Calculated properties

| Compound | Symmetry | Case | Method | Magnetic ions' share of the states at the poorer edge of the gap by DMFT, taken as 0 if there is no gap or a wide band sets it [%] |
|---|---|---|---|---|
| NiZr4S8 | P3m1 | double counting: fixed, kelvin: 600 | PBEsol+DMFT at 600 K with a fixed double counting | 0.0 |